Calculated properties

Formula	System	Method	Remark	Result
4-layer stack of BN in Ab Bc Cb Ba stacking	sites lettered from the bottom, anions in capitals	optB86b-vdW	not checked against measurements	⟨φ⟩_2 − ⟨φ⟩_1 (layer averages of the electrostatic potential at the atoms, numbered from the lowest layer) 161.2 mV; ⟨φ⟩_3 − ⟨φ⟩_2 (layer averages of the electrostatic potential at the atoms, numbered from the lowest layer) 7.0 mV; ⟨φ⟩_4 − ⟨φ⟩_3 (layer averages of the electrostatic potential at the atoms, numbered from the lowest layer) 114.7 mV
a 5-layer stack of WSe2 in AbA CaC BcB CbC BaB stacking	sites lettered from the bottom, anions in capitals	DFT-LDA	not checked against measurements	⟨φ⟩_2 − ⟨φ⟩_1 (layer averages of the electrostatic potential at the atoms, numbered from the lowest layer) 77.8 mV; ⟨φ⟩_3 − ⟨φ⟩_2 (layer averages of the electrostatic potential at the atoms, numbered from the lowest layer) 64.3 mV; ⟨φ⟩_4 − ⟨φ⟩_3 (layer averages of the electrostatic potential at the atoms, numbered from the lowest layer) 0.0 mV; ⟨φ⟩_5 − ⟨φ⟩_4 (layer averages of the electrostatic potential at the atoms, numbered from the lowest layer) -76.7 mV
5-layer stack of MoS2 in AbA BcB CaC AcA BaB stacking	sites lettered from the bottom, anions in capitals	optB86b-vdW	not checked against measurements	⟨φ⟩_2 − ⟨φ⟩_1 (layer averages of the electrostatic potential at the atoms, numbered from the lowest layer) -50.2 mV; ⟨φ⟩_3 − ⟨φ⟩_2 (layer averages of the electrostatic potential at the atoms, numbered from the lowest layer) -59.3 mV; ⟨φ⟩_4 − ⟨φ⟩_3 (layer averages of the electrostatic potential at the atoms, numbered from the lowest layer) -0.1 mV; ⟨φ⟩_5 − ⟨φ⟩_4 (layer averages of the electrostatic potential at the atoms, numbered from the lowest layer) 50.2 mV
5-layer stack of WS2 in AbA BcB CaC AbA BaB stacking	sites lettered from the bottom, anions in capitals	DFT-LDA	not checked against measurements	⟨φ⟩_2 − ⟨φ⟩_1 (layer averages of the electrostatic potential at the atoms, numbered from the lowest layer) -66.7 mV; ⟨φ⟩_3 − ⟨φ⟩_2 (layer averages of the electrostatic potential at the atoms, numbered from the lowest layer) -79.0 mV; ⟨φ⟩_4 − ⟨φ⟩_3 (layer averages of the electrostatic potential at the atoms, numbered from the lowest layer) -79.1 mV; ⟨φ⟩_5 − ⟨φ⟩_4 (layer averages of the electrostatic potential at the atoms, numbered from the lowest layer) -13.0 mV